According to harmonic transition-state theory on optB88-vdW//rev-vdW-DF2, CH3OH* → CH2OH* + H* on Rh(111) at an hfac precoverage of 1.3 nm⁻² (1.57 nm² cell, hfac: hexafluoroacetylacetonate) (remark: the same calculation in rev-vdW-DF2 missed its lab check on clean surfaces' barriers; any barrier to entering the layer is left out) has a log10(reaction probability per collision from the gas) at 300 °C, site blocking by the layer ignored of -0.7.
According to harmonic transition-state theory on optB88-vdW//rev-vdW-DF2, the reaction Ir(CH2CHCH2)3* → Ir(CH2CHCH2)2* + CH2CHCH2* on Ir(111) precovered with 3.1 CH2CHCH2 per nm² (1.61 nm² cell) (remark: the same calculation in rev-vdW-DF2 missed its lab check on clean surfaces' barriers; any barrier to entering the layer is left out; may be too fast, as any rise to the separated fragments isn't counted) has a log10(reaction probability per collision from the gas) at 300 °C, site blocking by the layer ignored of -1.4.